Calculated properties

Q: What does DFT-r2SCAN give for NaHoTiO₄ (space group P4̄2₁m, tetragonal)?
A: The shear modulus is 54 GPa and the Young's modulus is 140 GPa.

Q: What does DFT (LDA) give for PdGa (space group P213)?
A: The net moment is 0.00 μB per atom.

Task: estimate the r2SCAN with independent particles and HSE06's gap, where absorption reaches 1 per μm result for Si₂As₆O₇ (space group R3̄, rhombohedral) (remark: by direct transitions alone, 0.18 eV above the indirect gap).
Answer: photon energy at which absorption reaches 1 per μm 3.44 eV

Q: What does DFT-PBEsol give for Ti₃O₄F₂ (space group P4/mmm, tetragonal)?
A: The density is 4.34 g/cm³ and the states at Fermi level is 0.30 per eV per atom.

Q: What does r2SCAN with independent particles and HSE06's gap, at long wavelengths give for W2Sb3O9(BO3) (space group P1)?
A: The long-wave birefringence by independent particles is 0.078 and the long-wave refractive index by independent particles is 2.08.

Task: estimate the r2SCAN+rVV10 result for MgIn₂Te₃I₂ (space group P3m1, trigonal).
Answer: mean electron mass 0.55 electron masses

Task: estimate the r2SCAN+rVV10 result for Mg₃Ga₄Se₉ (space group P3̄m1, trigonal).
Answer: net moment 0.00 μB per atom

Task: estimate the r2SCAN+D4 result for LaLuO2I2 (space group P4mm).
Answer: volume 24.9 Å³ per atom

Q: What does DFT-r2SCAN give for Na₃VO₄ (space group R3c, rhombohedral)?
A: The energy of formation is -2.31 eV per atom.
Measurements on Na3VO4 (cubic) find a formation enthalpy of -1841.4 kJ/mol, or -2.3856 eV/atom (298 K).

Task: estimate the DFT-r2SCAN result for HfSeS (space group P3m1).
Answer: density 6.40 g/cm³, energy above competing phases 2 meV/atom and cohesive energy 5.63 eV/atom

Task: estimate the r2SCAN+rVV10 result for In₃AsSe₃ (space group P3m1, trigonal).
Answer: volume 27.7 Å³ per atom

Q: What does r2SCAN with the coupling to phonons give for RbIr₂As₂ (space group I4/mmm, tetragonal)?
A: The Sommerfeld coefficient γ in r2SCAN is 3.88 mJ/(mol K²).